{"formula": "PtSbTe", "sg": "Pmn2₁", "xc": "PET-OMat-S (machine-learned potential)", "remark": "without LO-TO splitting", "highest zone-center phonon [cm-1]": 178}
{"formula": "Al6PAs5", "sg": "P3m1", "xc": "PBEsol", "remark": "without LO-TO splitting", "highest zone-center phonon [cm-1]": 434}
{"formula": "In₃GaP₃Sb", "sg": "R3m", "case": "on the lattice of In3GaAs3Sb", "xc": "MACE-MPA-0 (machine-learned potential)", "remark": "without LO-TO splitting", "highest zone-center phonon [cm-1]": 300}
{"formula": "Heusler MnPd₂Ge", "sg": "Fm-3m", "xc": "optPBE-vdW", "remark": "without LO-TO splitting", "highest zone-center phonon [cm-1]": 188}
{"formula": "CsCu₂BiCl₆", "sg": "R-3", "xc": "LDA", "remark": "without LO-TO splitting", "highest zone-center phonon [cm-1]": 291}
{"formula": "SnCdSeTe", "sg": "P4mm", "xc": "LDA", "remark": "without LO-TO splitting", "highest zone-center phonon [cm-1]": 130}
{"formula": "Mg2Y2Au2AgZn", "sg": "P-4m2", "xc": "PBEsol", "remark": "without LO-TO splitting", "highest zone-center phonon [cm-1]": 223}
{"formula": "InB2P3", "sg": "P3m1", "xc": "HSE06", "remark": "without LO-TO splitting", "highest zone-center phonon [cm-1]": 848}
{"formula": "double perovskite Ba2MgWO6", "sg": "Fm-3m", "xc": "PBEsol", "remark": "without LO-TO splitting", "highest zone-center phonon [cm-1]": 808, "experiment": "highest zone-centre phonon = 817 cm⁻¹ (ordered perovskite, nu1 mode of WO6 octahedron, Raman)"}
{"formula": "CoNbO₃", "sg": "R-3", "xc": "r2SCAN", "remark": "without LO-TO splitting", "highest zone-center phonon [cm-1]": 612}
{"formula": "TiAg₄Al", "sg": "Cmmm", "xc": "HSE06", "remark": "without LO-TO splitting", "highest zone-center phonon [cm-1]": 242}
{"formula": "Cs3KPt2H4", "sg": "P-4m2", "xc": "PBEsol", "remark": "without LO-TO splitting", "highest zone-center phonon [cm-1]": 2006}
{"formula": "CrRu₂Ga", "sg": "Fm-3m", "xc": "PET-OMat-S (machine-learned potential)", "remark": "without LO-TO splitting", "highest zone-center phonon [cm-1]": 224}
{"formula": "Cu₂HgPbS₄", "sg": "I-42m", "case": "+2% biaxial strain in the (001) plane", "xc": "HSEsol", "remark": "without LO-TO splitting", "highest zone-center phonon [cm-1]": 324}
{"formula": "Rb₂VI₃F", "sg": "Immm", "xc": "r2SCAN", "remark": "without LO-TO splitting", "highest zone-center phonon [cm-1]": 292}
{"formula": "ZrOSe", "sg": "P4/nmm", "xc": "PBEsol", "remark": "without LO-TO splitting", "highest zone-center phonon [cm-1]": 527}
{"formula": "Rb₂ZrClI₃Br₂", "sg": "Cm", "xc": "PBEsol", "remark": "without LO-TO splitting", "highest zone-center phonon [cm-1]": 298}
{"formula": "In₄AsP₃", "sg": "Cm", "xc": "PBEsol", "remark": "without LO-TO splitting", "highest zone-center phonon [cm-1]": 318}
{"formula": "MgLu₂Ag", "sg": "Fm-3m", "xc": "PBEsol", "remark": "without LO-TO splitting", "highest zone-center phonon [cm-1]": 236}
{"formula": "GaAl₂B₂N₅", "sg": "Imm2", "case": "at 4 GPa", "xc": "PBEsol", "remark": "without LO-TO splitting", "highest zone-center phonon [cm-1]": 1000}
{"formula": "CS14", "sg": "R-3m", "case": "at 4.5 GPa", "xc": "r2SCAN+D3(BJ)", "remark": "without LO-TO splitting", "highest zone-center phonon [cm-1]": 1553}
{"formula": "Hf2MoAg", "sg": "P4/mmm", "xc": "r2SCAN", "remark": "without LO-TO splitting", "highest zone-center phonon [cm-1]": 202}
{"formula": "TiTe2", "sg": "P63mc", "xc": "optPBE-vdW", "remark": "without LO-TO splitting", "highest zone-center phonon [cm-1]": 260}
{"formula": "hcp Ni", "sg": "P63/mmc", "xc": "r2SCAN", "remark": "without LO-TO splitting", "highest zone-center phonon [cm-1]": 290}